Calculated properties

formula, symmetry, system, method, remark, result
Y6InBiCO, F-43m, -, BEEF-vdW, -, electronic density of states near the Fermi level (within about 0.4 eV) 0.663 states/eV per atom; mixing energy relative to Y6InBiO2 and Y6InBiC2 in the Fm-3m structure -24.88 meV per atom
Ag2CdGeSe3Te, Cm, +1.6% biaxial strain in the (010) plane, vdW-DF2, without LO-TO splitting, maximum zone-center phonon frequency (no LO-TO splitting) 210 cm-1
TiMo2Pt intermetallic, P4_2/mmc, -, DFT-HSE06, doubtful: it includes the strain energy of another functional's geometry, formation energy -0.30 eV atom⁻¹
CaY2Cu2Au intermetallic, I4mm, at the lattice parameters of CaY2Pt2Au, DFT-r2SCAN, -, average nearest-neighbor distance ⟨dNN⟩ 2.985 Å; avg. 1NN shell distance (Cu site) 3.229 Å
In4NSb3, Pmm2, -, DFT-r2SCAN, -, crystal density 5.987 g/cm3; average nearest-neighbor distance ⟨dNN⟩ 2.504 Å; a-axis length 4.334 Å; b lattice parameter 8.861 Å; unit-cell parameter c 6.057 Å; average nearest-neighbor distance around Sb (CN = 4) 2.820 Å
ScZn2 intermetallic, P-3m1, -, DFT-PBEsol, -, formation energy -0.32 eV atom⁻¹
Ga4Te3SSe2, Cm, -, DFT-r2SCAN, -, volume 32.0 Å³/atom
Li3AsSe3S, Cm, at the lattice parameters of Li3SbSe3S, DFT-PBEsol, without LO-TO splitting, maximum zone-center phonon frequency (no LO-TO splitting) 368 cm-1
ordered Cd0.5Zn0.5Se0.25Te0.75, Pmm2, -, DFT-HSE06, -, calculated Eg (direct) 1.613 eV
GaCl (gallium chloride), Cmcm, -0.8% [001] uniaxial strain, PET-OMat-S+D3(BJ) (machine-learned potential), doubtful: it relaxed to a cell whose proportions differ from the given one's by over 8%, lowest Γ-point phonon frequency excluding acoustic modes (imaginary reported as negative) 60.24 cm-1
anti-ThCr2Si2-type La2BiO2, -, (001) plane strained biaxially by +1.6%, revTPSS, -, calculated electronic band gap 0.00 eV
Zr2CO, R-3m, -, DFT-PBEsol, -, crystal density 7.073 g/cm3; average nearest-neighbor distance ⟨dNN⟩ 2.286 Å; a-axis length 3.259 Å; unit-cell parameter c 16.11 Å; average distance from the O site to its 6 nearest neighbors 2.367 Å